{"compound": "4H-SiC", "system": "carbon self-interstitial next to antisite silicon on the carbon sublattice, 4H polytype, charge +1, spin 1/2, on the quasi-cubic site of C, about Cs symmetry, nucleus: Si with 4 C at 1.80 to 1.89 Å, 1.8 Å from the atom with the most spin", "method": "HSE06", "remark": "this charge is never the stable one; the isotropic part lacks core polarization", "principal ²⁹Si hyperfine value (smallest in size) [MHz]": 23.4, "principal ²⁹Si hyperfine value (middle in size) [MHz]": 23.8, "principal ²⁹Si hyperfine value (largest in size) [MHz]": 26.0}
{"compound": "adsorbate-free Co(0001)", "system": "N atom (bonded to N, and to 3 Co of the surface) of intact adsorbed N2O, adsorption density 1.19 nm⁻²", "method": "PBEsol ΔSCF on r2SCAN+rVV10 geometries", "remark": "not checked against measurements; at best metastable, as a reacted form is lower", "core-level N 1s binding-energy shift (relative to N bonded to N in gaseous N2O, after adding the adsorbate-free surface's work function) [eV]": -5.31}
{"compound": "tetragonal P42/nmc Hf0.5Zr0.5O2 with Mg substituting 6.25% of the cation sites and charge-compensating vacancies on 3.12% of the O sites", "system": "in-plane lattice fixed to the polar phase's (111) plane at +2% biaxial strain, most stable orientation of this phase, one Hf15Zr15Mg2O62 special quasirandom structure", "method": "PBEsol", "remark": "the same calculation in r2SCAN+rVV10 missed its lab check; the tetragonal cell is distorted, and is tetragonal only on average", "energy relative to the polar Pca21 film [meV per formula unit]": -12.1}
{"compound": "the reaction CHNH2* → NH2* + CH* on Al-terminated NiAl(100)", "method": "r2SCAN+rVV10//rev-vdW-DF2", "remark": "not checked against measurements", "reaction energy (each species adsorbed separately) [eV]": -1.51}
{"compound": "hydroxylated wurtzite ZnO(0001) (5.6 bridging OH nm⁻²)", "system": "reaction O-Sn(NMe2)3* + H2O → O-Sn(NMe2)2(OH)* + HNMe2 (co-reactant's ligand exchange; following O-H* + Sn(NMe2)4 → O-Sn(NMe2)3* + HNMe2; the grafted Sn is bonded to one O and one OH of the surface), 1.08 nm² slab cell", "method": "r2SCAN+rVV10", "remark": "the polar slab has an unscreened field", "length of the new Sn-O bond in the product [Å]": 2.01, "length of the new H-O bond in the product [Å]": 0.96}
{"compound": "Ga2O3 with an amorphous structure", "system": "O atom (neighbours Ga at 1.82 Å (which has 4 O), Ga at 1.83 Å (4 O), Ga at 2.18 Å (5 O); 2.43 Å from the defect) at an O vacancy (charge +2; the missing O was bonded to 3 Ga; nearest metals Ga at 1.9 Å, Ga at 2.1 Å, Ga at 2.4 Å, Ga at 3.5 Å and Ga at 3.5 Å)", "method": "LAK on r2SCAN geometries", "remark": "such values missed their lab check; a learned potential made the glass", "quadrupole coupling C_Q of ¹⁷O [MHz]": 6.51, "field-gradient asymmetry η": 0.08}
{"compound": "gas-phase abstraction Al(CH3CH(CH3)O)(CH3)2 + O → Al(CH3CH(CH3)O)(CH2)(CH3) + OH", "method": "transition-state theory with Eckart tunneling on r2SCAN-D4//ωB97X-D3(BJ)", "remark": "in ωB97M-V at 300 °C it's limited by collisions, so only an upper bound; overstated, as the saddle lies below the reactants; the pair may be trapped as a complex", "log10 of the rate constant in cm³ molecule⁻¹ s⁻¹ (100 °C, high-pressure limit)": -9.2, "log10 of the rate constant in cm³ molecule⁻¹ s⁻¹ (200 °C, high-pressure limit)": -9.2, "log10 of the rate constant in cm³ molecule⁻¹ s⁻¹ (300 °C, high-pressure limit)": -9.1, "log10 of the rate constant in cm³ molecule⁻¹ s⁻¹ (400 °C, high-pressure limit)": -9.1}
{"compound": "uncovered monoclinic HfO2 (-111)", "system": "ligand transfer O* + SiF4 → O-SiF3* + F*, which hands F to a top Hf atom (originally bonded to 6 O), lateral cell area of 1.31 nm²", "method": "RPBE//r2SCAN+rVV10", "remark": "not checked against measurements; a higher saddle may lie on the way; the saddle covers only a later part of the step; the saddle covers only part of the step", "reverse barrier [eV]": 0.16}
{"compound": "ordered Hf0.5Zr0.5O2", "space_group": "Pc", "system": "sulfur-on-oxygen substitution, on the O sublattice with 2 Hf and 1 Zr neighbours, average bond length 2.11 Å, total magnetization 1 μB for q = +3 and 0 μB for q = +2, in a metastable structure at q = +2", "method": "DD-r2SCAN", "remark": "one charge is never the lowest (negative U); such values missed their lab check", "relaxation energy (charge +3, from the geometry of charge +2) [eV]": 1.20, "Huang Rhys factor (charge +3, from the geometry of charge +2)": 33, "effective phonon energy (charge +3, along the +3/+2 configuration coordinate) [meV]": 31, "relaxation energy (charge +2, from the geometry of charge +3) [eV]": 1.74, "Huang Rhys factor (charge +2, from the geometry of charge +3)": 47, "effective phonon energy (charge +2, along the +3/+2 configuration coordinate) [meV]": 33}
{"compound": "bixbyite In2O3", "space_group": "Ia-3", "system": "arsenic-on-oxygen substitution, net spin moment: 0 μB for charge +3, 1 μB for charge +2, metastable defect configuration for charge +3", "method": "HSE06", "remark": "it has rearranged away from the named sites; a lower electronic state was found; one charge is never the lowest (negative U); one vibration describes it poorly; such values missed their lab check", "Huang Rhys factor (charge +3, from the geometry of charge +2)": 44, "effective phonon energy (charge +3, along the +3/+2 configuration coordinate) [meV]": 50, "effective phonon energy (charge +2, along the +3/+2 configuration coordinate) [meV]": 34}
{"compound": "gas-phase abstraction Ru(CH2CHCH2)2(cod) + H → Ru(cyclo[CH2CH2CHCHCH2CHCHCH])(CH2CHCH2)2 + H2", "system": "cod: 1,5-cyclooctadiene", "method": "ωB97X-D3(BJ)", "Hirshfeld charge on the Ru in the first product [e]": 0.39, "H-H distance (new bond in the second product) [Å]": 0.76, "H-H Mayer bond order (new bond in the second product)": 1.00}
{"compound": "gaseous Ag(allyl)", "system": "name: (allyl)silver", "method": "binary-encounter-Bethe (BEB) theory on G0W0 levels//ωB97X-D3(BJ)", "remark": "not checked against measurements", "total electron-impact ionization cross section at 50 eV [Å²]": 14.2, "total electron-impact ionization cross section at 70 eV [Å²]": 14.8, "total electron-impact ionization cross section at 100 eV [Å²]": 14.5, "total electron-impact ionization cross section at 200 eV [Å²]": 11.7, "total electron-impact ionization cross section at 500 eV [Å²]": 7.00, "total electron-impact ionization cross section at 1000 eV [Å²]": 4.28}
{"compound": "amorphous phase of In-Ga-Zn-O with 3:1:1 cation stoichiometry", "system": "O atom (bonded to 2 In, 1 Ga and 1 Zn; 3.06 Å from the defect) at interstitial H (charge -1; as a hydroxyl; nearest metals Zn at 2.3 Å, In at 2.5 Å, Zn at 2.5 Å, In at 2.7 Å and In at 3.0 Å)", "method": "HSE06 on r2SCAN geometries", "remark": "such values missed their lab check; a learned potential made the glass; metals trap two of the electrons, and in HSE06 such forms are almost never as stable as charge +1", "quadrupole coupling C_Q of ¹⁷O [MHz]": 2.81}
{"compound": "a-In-Ga-O (cation ratio In:Ga = 1:2)", "system": "O atom (neighbours Ga at 1.80 Å (which has 3 O), Ga at 1.85 Å (4 O), In at 2.25 Å (5 O); 5.47 Å from the defect) at an O vacancy holding one H (charge 0; as H on metal; the missing O was bonded to 2 In and 2 Ga; nearest metals Ga at 1.7 Å, Ga at 2.3 Å, In at 2.4 Å, In at 2.6 Å and Ga at 3.6 Å)", "method": "r2SCAN", "remark": "a learned potential made the glass; it may ionize in a larger cell; this form is never the stable one in HSE06", "net s spin on the atom (in its PAW sphere) [electrons]": 0.014, "net p spin on the atom (in its PAW sphere) [electrons]": 0.082}
{"compound": "CoCp(CO)2 adsorbed on Si(111), with one CH3 on each top Si atom", "system": "coverage 0.87 per nm², intact", "method": "rev-vdW-DF2//r2SCAN+rVV10", "remark": "not checked against measurements", "adsorption energy (negative if bound) [eV]": -0.37}
{"compound": "OH adsorbed on Ir(211) precovered with 12.8 F per nm²", "system": "1.09 nm² cell", "method": "r2SCAN+rVV10//rev-vdW-DF2", "remark": "the same calculation in rev-vdW-DF2 missed its lab check on clean surfaces; the layer rearranges into a higher form than its reference, and a lower one may exist", "formation energy (against H2O(g) and H2(g)) [eV]": -0.22, "change in adsorption energy from the clean surface (positive if weaker) [eV]": 0.60}